Computed values

orthorhombic SnCdLi2Se4 in Pna2_1, No. 33 | r2SCAN+rVV10 | electrons per atom (filled shells, Cd 4d): 10 | band centre from the valence band top (filled shells, Cd 4d): -7.55 eV | electrons per atom (filled shells, Sn 5s): 1.2 | band centre from the valence band top (filled shells, Sn 5s): -7.56 eV | electrons per atom (filled shells, Sn 5p): 2.0 | electrons per atom (filled shells, Se 4p): 4.9
monoclinic Au2CuRbS2 in C2/m, No. 12 | r2SCAN+rVV10 | electrons per atom (filled shells, Rb 4p): 6.0 | band centre from the valence band top (filled shells, Rb 4p): -11.40 eV | electrons per atom (filled shells, Cu 3d): 9.7 | band centre from the valence band top (filled shells, Cu 3d): -2.34 eV | electrons per atom (filled shells, Au 5d): 9.6 | band centre from the valence band top (filled shells, Au 5d): -4.10 eV
LaCdAsO in P4/nmm | r²SCAN | electrons per atom (filled shells, As 4s): 1.8 | band centre from the valence band top (filled shells, As 4s): -10.55 eV | electrons per atom (filled shells, As 4p): 4.4 | band centre from the valence band top (filled shells, As 4p): -2.26 eV | electrons per atom (filled shells, O 2p): 4.7 | band centre from the valence band top (filled shells, O 2p): -3.75 eV
tetragonal Ir4RhY2Ge3 in P-4m2, No. 115 | r²SCAN | electrons per atom (filled shells, Ge 4s): 1.4 | band centre from the Fermi level (filled shells, Ge 4s): -9.81 eV | electrons per atom (filled shells, Ge 4p): 2.9 | band centre from the Fermi level (filled shells, Ge 4p): -4.35 eV
monoclinic Ga2PtPd in P2_1, No. 4 | r²SCAN | electrons per atom (filled shells, Ga 4p): 2.1 | band centre from the Fermi level (filled shells, Ga 4p): -4.33 eV
triclinic C16H16Cl2GaNO3 in P-1, No. 2 | r2SCAN+rVV10 | electrons per atom (filled shells, Cl 3p): 5.0 | band centre from the valence band top (filled shells, Cl 3p): -3.81 eV
orthorhombic CuGeO3 in Pmma, No. 51 | r2SCAN+U | electrons per atom (filled shells, O 2p): 5.1 | band centre from the valence band top (filled shells, O 2p): -3.14 eV
orthorhombic C3H7MnNO7 in P2_12_12_1, No. 19 | r2SCAN+U+rVV10 | electrons per atom (filled shells, N 2p): 3.6 | band centre from the valence band top (filled shells, N 2p): -8.84 eV | electrons per atom (filled shells, H 1s): 0.6 | band centre from the valence band top (filled shells, H 1s): -7.44 eV | electrons per atom (filled shells, Mn 3d): 5.2 | band centre from the valence band top (filled shells, Mn 3d): -2.04 eV
monoclinic BiCuPd4 in C2/m, No. 12 | r²SCAN | electrons per atom (filled shells, Pd 4d): 9.4 | band centre from the Fermi level (filled shells, Pd 4d): -2.64 eV | electrons per atom (filled shells, Cu 3d): 9.8 | band centre from the Fermi level (filled shells, Cu 3d): -2.31 eV | electrons per atom (filled shells, Bi 6s): 1.7 | band centre from the Fermi level (filled shells, Bi 6s): -11.55 eV
Ba2MgAu3Bi4 in P-4m2 | r2SCAN+rVV10 | electrons per atom (filled shells, Ba 5p): 6.0 | band centre from the Fermi level (filled shells, Ba 5p): -14.41 eV | electrons per atom (filled shells, Au 5d): 9.8 | band centre from the Fermi level (filled shells, Au 5d): -4.82 eV | electrons per atom (filled shells, Bi 6s): 1.9 | band centre from the Fermi level (filled shells, Bi 6s): -11.31 eV
monoclinic Np2MnCs2Se6 in C2/m, No. 12 | r2SCAN+rVV10 | electrons per atom (filled shells, Cs 5p): 6.0 | band centre from the valence band top (filled shells, Cs 5p): -8.59 eV | electrons per atom (filled shells, Mn 3d): 5.3 | band centre from the valence band top (filled shells, Mn 3d): -2.70 eV | electrons per atom (filled shells, Np 6d): 2.3 | electrons per atom (filled shells, Np 5f): 3.9
monoclinic Sn3Ba2S8 in C2/m, No. 12 | r2SCAN+rVV10 | electrons per atom (filled shells, Ba 5p): 6.0 | band centre from the valence band top (filled shells, Ba 5p): -11.93 eV | electrons per atom (filled shells, Sn 5s): 1.2 | band centre from the valence band top (filled shells, Sn 5s): -7.71 eV | electrons per atom (filled shells, Sn 5p): 2.0 | electrons per atom (filled shells, S 3p): 4.8
La5Sn3S in P63/mcm | r²SCAN | electrons per atom (filled shells, Sn 5p): 3.0 | band centre from the Fermi level (filled shells, Sn 5p): -1.50 eV | electrons per atom (filled shells, S 3p): 4.5 | band centre from the Fermi level (filled shells, S 3p): -4.33 eV
VHSeS in R3m | r2SCAN+rVV10 | electrons per atom (filled shells, V 3d): 3.9 | band centre from the valence band top (filled shells, V 3d): -2.86 eV | electrons per atom (filled shells, H 1s): 1.0 | band centre from the valence band top (filled shells, H 1s): -6.24 eV | electrons per atom (filled shells, Se 4p): 4.2 | band centre from the valence band top (filled shells, Se 4p): -2.99 eV
Sr3Ni2In3 in C2/m | r²SCAN | electrons per atom (filled shells, Ni 3d): 9.0 | band centre from the Fermi level (filled shells, Ni 3d): -1.57 eV | electrons per atom (filled shells, In 5s): 1.6 | band centre from the Fermi level (filled shells, In 5s): -5.39 eV | electrons per atom (filled shells, In 5p): 2.7 | band centre from the Fermi level (filled shells, In 5p): -1.68 eV
cubic SnMnCu2 in Fm-3m, No. 225 | r²SCAN | electrons per atom (filled shells, Cu 3d): 9.8 | band centre from the Fermi level (filled shells, Cu 3d): -3.88 eV | electrons per atom (filled shells, Mn 3d): 5.6 | band centre from the Fermi level (filled shells, Mn 3d): -3.56 eV | electrons per atom (filled shells, Sn 5s): 1.5 | band centre from the Fermi level (filled shells, Sn 5s): -8.75 eV
trigonal InRh3Sc2 in P-3m1, No. 164 | r²SCAN | electrons per atom (filled shells, In 5p): 2.3 | band centre from the Fermi level (filled shells, In 5p): -3.54 eV
6H-perovskite Ir2LaBa3O9 | r²SCAN | electrons per atom (filled shells, Ba 5p): 5.9 | band centre from the Fermi level (filled shells, Ba 5p): -12.35 eV | electrons per atom (filled shells, La 5d): 1.4 | band centre from the Fermi level (filled shells, La 5d): -3.59 eV | electrons per atom (filled shells, La 4f): 0.3 | band centre from the Fermi level (filled shells, La 4f): -2.70 eV
Ti2Mo5 in R-3m | r²SCAN | electrons per atom (filled shells, Ti 3d): 2.8 | band centre from the Fermi level (filled shells, Ti 3d): -1.59 eV | electrons per atom (filled shells, Mo 4d): 5.3 | band centre from the Fermi level (filled shells, Mo 4d): -2.22 eV
monoclinic Sn3PdY2 in Cm, No. 8 | r²SCAN | electrons per atom (filled shells, Y 4d): 2.1 | band centre from the Fermi level (filled shells, Y 4d): -2.06 eV | electrons per atom (filled shells, Pd 4d): 9.3 | band centre from the Fermi level (filled shells, Pd 4d): -3.41 eV | electrons per atom (filled shells, Sn 5s): 1.4 | band centre from the Fermi level (filled shells, Sn 5s): -7.68 eV
orthorhombic AuTi2O in Cmcm, No. 63 | r²SCAN | electrons per atom (filled shells, Ti 3d): 2.8 | band centre from the Fermi level (filled shells, Ti 3d): -2.31 eV | electrons per atom (filled shells, Au 5d): 9.5 | band centre from the Fermi level (filled shells, Au 5d): -5.24 eV | electrons per atom (filled shells, O 2p): 4.9 | band centre from the Fermi level (filled shells, O 2p): -7.74 eV
trigonal Cu2Mn2Sr3Sb4 in P-3m1, No. 164 | r2SCAN+rVV10 | electrons per atom (filled shells, Mn 3d): 5.4 | band centre from the valence band top (filled shells, Mn 3d): -3.99 eV | electrons per atom (filled shells, Cu 3d): 9.8 | band centre from the valence band top (filled shells, Cu 3d): -3.28 eV | electrons per atom (filled shells, Sb 5s): 1.7 | band centre from the valence band top (filled shells, Sb 5s): -9.93 eV
tetragonal NaBiMoO8S in I-4, No. 82 | r²SCAN | electrons per atom (filled shells, S 3p): 1.2 | band centre from the valence band top (filled shells, S 3p): -6.28 eV | electrons per atom (filled shells, O 2p): 4.8 | band centre from the valence band top (filled shells, O 2p): -2.53 eV
monoclinic Al3Cr2Nb4C3 in C2/c, No. 15 | r²SCAN | electrons per atom (filled shells, Nb 4d): 4.2 | band centre from the Fermi level (filled shells, Nb 4d): -3.26 eV | electrons per atom (filled shells, Cr 3d): 5.0 | band centre from the Fermi level (filled shells, Cr 3d): -2.39 eV | electrons per atom (filled shells, Al 3p): 2.2 | band centre from the Fermi level (filled shells, Al 3p): -3.23 eV
orthorhombic AuCu2Sc in Pmmn, No. 59 | r²SCAN | electrons per atom (filled shells, Sc 3d): 2.0 | band centre from the Fermi level (filled shells, Sc 3d): -2.53 eV | electrons per atom (filled shells, Cu 3d): 9.7 | band centre from the Fermi level (filled shells, Cu 3d): -2.96 eV | electrons per atom (filled shells, Au 5d): 9.6 | band centre from the Fermi level (filled shells, Au 5d): -5.37 eV
orthorhombic ZnBaSiS4 in Fdd2, No. 43 | r2SCAN+rVV10 | electrons per atom (filled shells, Ba 5p): 6.0 | band centre from the valence band top (filled shells, Ba 5p): -11.51 eV | electrons per atom (filled shells, Zn 3d): 10 | band centre from the valence band top (filled shells, Zn 3d): -5.75 eV | electrons per atom (filled shells, Si 3p): 2.2 | electrons per atom (filled shells, S 3p): 5.0
monoclinic Rh2Ni2TiHf2As4 in Pm, No. 6 | r²SCAN | electrons per atom (filled shells, Rh 4d): 8.3 | band centre from the Fermi level (filled shells, Rh 4d): -2.89 eV | electrons per atom (filled shells, As 4s): 1.5 | band centre from the Fermi level (filled shells, As 4s): -12.07 eV | electrons per atom (filled shells, As 4p): 3.7 | band centre from the Fermi level (filled shells, As 4p): -4.30 eV
monoclinic C12H8FeN10 in C2/m, No. 12 | r2SCAN+rVV10 | electrons per atom (filled shells, H 1s): 0.6 | band centre from the valence band top (filled shells, H 1s): -7.14 eV
monoclinic CuMgSe2O6 in C2/m, No. 12 | r2SCAN+U | electrons per atom (filled shells, Cu 3d): 9.2 | band centre from the valence band top (filled shells, Cu 3d): -3.59 eV | electrons per atom (filled shells, Se 4p): 2.2 | band centre from the valence band top (filled shells, Se 4p): -4.86 eV | electrons per atom (filled shells, O 2p): 5.0 | band centre from the valence band top (filled shells, O 2p): -2.76 eV
monoclinic Sn2InCeBr8 in P2/m, No. 10 | r2SCAN+U | electrons per atom (filled shells, Sn 5s): 2.0 | band centre from the valence band top (filled shells, Sn 5s): -5.64 eV | electrons per atom (filled shells, Sn 5p): 1.4 | electrons per atom (filled shells, Br 4p): 5.4 | band centre from the valence band top (filled shells, Br 4p): -2.71 eV
orthorhombic Bi2PdBa in Cmcm, No. 63 | r2SCAN+rVV10 | electrons per atom (filled shells, Ba 5p): 6.0 | band centre from the Fermi level (filled shells, Ba 5p): -14.08 eV | electrons per atom (filled shells, Pd 4d): 9.4 | band centre from the Fermi level (filled shells, Pd 4d): -3.18 eV | electrons per atom (filled shells, Bi 6s): 1.8 | band centre from the Fermi level (filled shells, Bi 6s): -11.09 eV
tetragonal AgCrTi in P4/nmm, No. 129 | r²SCAN | electrons per atom (filled shells, Ti 3d): 2.9 | band centre from the Fermi level (filled shells, Ti 3d): -1.59 eV | electrons per atom (filled shells, Cr 3d): 5.1 | band centre from the Fermi level (filled shells, Cr 3d): -2.16 eV | electrons per atom (filled shells, Ag 4d): 9.8 | band centre from the Fermi level (filled shells, Ag 4d): -5.18 eV